Q: What does r2SCAN+rVV10 give for DyMg2S3 in P-3m1?
A: The ρ is 4.58 g/cm3, the formation energy with respect to competing phases is 74 meV/atom and the Fermi-level density of states is 0.19 per eV per atom.

Q: What does r2SCAN give for RbCuS₄ in C2/c?
A: The ρ is 3.04 g/cm3, the formation energy with respect to competing phases is 15 meV/atom and the cohesive energy is 3.25 eV atom⁻¹.

Q: What does r2SCAN give for InNb₂O₆ in P4₂/mnm?
A: The ρ is 6.04 g/cm3, the formation energy with respect to competing phases is 73 meV/atom and the Fermi-level density of states is 0.06 per eV per atom.

Q: What does r2SCAN+rVV10 give for Ag₂HgSiSe₃S in Cm?
A: The ρ is 6.11 g/cm3, the formation energy with respect to competing phases is 42 meV/atom and the cohesive energy is 3.20 eV atom⁻¹.

Q: What does r2SCAN give for HfSnO₄ in Pmmm?
A: The ρ is 8.10 g/cm3, the formation energy with respect to competing phases is 25 meV/atom and the cohesive energy is 6.31 eV atom⁻¹.

Task: estimate the r2SCAN result for TiBeGe in P6₃/mmc.
Answer: ρ 5.40 g/cm3, formation energy with respect to competing phases 26 meV/atom, cohesive energy 4.58 eV atom⁻¹ and Fermi-level density of states 0.22 per eV per atom

Q: What does r2SCAN give for Hf₄C₃S in P6₃/mmc?
A: The ρ is 11.85 g/cm3, the formation energy with respect to competing phases is 14 meV/atom, the cohesive energy is 7.68 eV atom⁻¹ and the Fermi-level density of states is 0.22 per eV per atom.

Task: estimate the r2SCAN result for PtGa in P6/mmm.
Answer: ρ 12.49 g/cm3, formation energy with respect to competing phases 104 meV/atom, cohesive energy 4.85 eV atom⁻¹ and Fermi-level density of states 0.24 per eV per atom

Q: What does r2SCAN+rVV10 give for CuZnSn in F-43m?
A: The ρ is 7.71 g/cm3, the formation energy with respect to competing phases is 62 meV/atom, the cohesive energy is 3.08 eV atom⁻¹ and the Fermi-level density of states is 0.29 per eV per atom.

Task: estimate the r2SCAN+rVV10 result for BiSbTe₂Se₂ in Cm.
Answer: ρ 6.61 g/cm3, formation energy with respect to competing phases 35 meV/atom and cohesive energy 2.86 eV atom⁻¹

Q: What does r2SCAN give for CuB₆Se₂ in Aea2?
A: The ρ is 4.21 g/cm3, the formation energy with respect to competing phases is -63 meV/atom and the cohesive energy is 5.34 eV atom⁻¹.

Q: What does r2SCAN give for Sm₃Cu₂O₆ in I4/mmm?
A: The ρ is 7.89 g/cm3, the formation energy with respect to competing phases is 49 meV/atom and the Fermi-level density of states is 0.09 per eV per atom.